Calculated properties

HSE06 hybrid DFT predicts that Ga2Bi2Se5 [P-3m1] (remark: doubtful: it includes the strain energy of another functional's geometry) has a heat of formation of -0.36 eV per atom. PET-OMAD-S (machine-learned potential) predicts that Al₄Ga₂N₃P₃ [Cm] has a heat of formation of -0.65 eV per atom. AM05 gives Al₄Ni₄Ru₃FeMn₄ [P4̄3m] (remark: doubtful: it includes the strain energy of another functional's geometry) a heat of formation of -0.29 eV per atom. HSE06+D3(BJ) predicts that C4H9P7 [P21/m] has a heat of formation of 0.24 eV per atom. MS-B86bl gives Pd5Ag2Te [I4mm] a heat of formation of -0.15 eV per atom. RPA@PBEsol gives V₃MgN [Pm3̄m] (remark: doubtful: it includes the strain energy of another functional's geometry) a heat of formation of -0.35 eV per atom. MACE-MPA-0 (machine-learned potential) predicts that SnSiMn₆Ge₄ [P6/mmm] has a heat of formation of -0.11 eV per atom. DFT (PBEsol) gives Ni₅TiSc₄ [P4/mmm] a heat of formation of -0.47 eV per atom.